Compound	Space group	Case	Method	Result
MgAg2TeSe4	Imma	(110) facet, 5.6 Å thick film	r²SCAN	electron affinity (EA) 4.51 eV
CaCl2 (calcium chloride)	-	thin film exposing the (101) face, about 14 Å thick, with iodine in place of the outermost chlorine	HSE06	calculated electronic band gap 4.91 eV
Ca4BiTe2Br	I4/mmm	(100) facet, 9.4 Å thick film	r²SCAN	valence band maximum below the vacuum level 4.01 eV
Hg3STe2	Cmc21	-	HISS	calculated electronic band gap 0.41 eV